Simulation summary

Within rev-vdW-DF2, I adatom on Al/Sc-terminated Al3Sc(111) is found to have a smallest bond length between I of the adsorbate and Sc of the surface of 2.88 angstrom and a smallest bond length between I of the adsorbate and Al of the surface of 3.02 angstrom.
HI adsorbed on Sc/Si-terminated ScSi(010) (axes c < a < b) was studied in rev-vdW-DF2, where its smallest bond length between I of the adsorbate and Sc of the surface equals 3.15 angstrom and its length of the I–H bond in the adsorbed state equals 1.73 angstrom.